(001) AgCa2N surface [Cmcm], film thickness 9.8 Å | PBEsol | surface energy 0.66 J/m²